Simulation summary

Within DFT-PBEsol, a neutral calcium-site vacancy (4-fold site) in Ca₂AuN (P2₁/m, monoclinic) (vs. pure elements, 32 atoms/cell) (remark: doubtful) is found to have a defect formation energy of 4.5 eV.

A neutral molybdenum-on-tellurium antisite defect (next to 3 Mo) in WMoS₂Te₂ (P3m1, trigonal) (vs. pure elements, 24 atoms/cell) was studied in PET-OMat-S (machine-learned potential) (remark: doubtful: it includes the strain energy of another functional's geometry), where its defect formation energy equals 3.7 eV.